adsorbed F2 on hydroxylated hexagonal-phase La2O3(0001) with a hydroxyl density of 10.0 OH nm⁻² (coverage 0.83 per nm², reacted: split into 2 × F (on La), 1 F-F bond opened) was studied in r2SCAN+rVV10 (remark: one of several forms of this termination; the surface is metastable, as it has a lower form), where its shortest bond from adsorbate F to surface La equals 2.36 Å and its shortest hydrogen bond (O-H···F, from the surface's H to the acceptor) equals 1.82 Å.